Simulation summary

[transition-state theory on ωB97M-V//r2SCAN+rVV10] non-crystalline SiO2 with 4.1 surface OH groups per square nanometer, reaction O-[C5H10F3Si]* + MoO2Cl2 → O-MoOCl2(O[C5H10F3Si])* at a full inhibitor layer of (dimethylamino)dimethyl(3,3,3-trifluoropropyl)silane (bound by SiMe2(C2H4CF3)(NMe2) + H* → SiC5H10F3* + C2H7N; 2.1 per nm²), cell footprint 1.45 nm², gas pressure set to 10 Pa (remark: not checked against measurements; an unconfirmed saddle; one patch of a glass that a learned potential made; the slab has a lower form; with estimated vibrations): log10 of the forward rate constant from the adsorbed state (s⁻¹) at 400 °C = -2.1